DFT results

amorphous InGaZnO₄ generated with a cooling rate of 270 K/ps, O atom (bonded to 2 In and 1 Zn at 1.97 to 2.08 Å), defect-free quenched configuration #1 | HSE06 on r²SCAN geometries (remark: such values missed their lab check; a learned potential made the glass) | ¹⁷O quadrupolar coupling constant C_Q: 6.00 MHz